First-principles data

- monoclinic HfO2 (P21/c), N on O's site next to interstitial H, on the O site with 3 Hf neighbours at a mean 2.08 Å, net spin 1 μB at charge +3 and 0 μB at charge +2, in a metastable form at charge +2: HISS (remark: one charge is never the lowest (negative U); it has rearranged away from the named sites; the pair isn't bound at some charges; the host also self-traps holes; such values missed their lab check) vertical emission energy if radiative (hole capture at charge +2) 0.81 eV, vertical photoionization energy (hole release from charge +3) 3.96 eV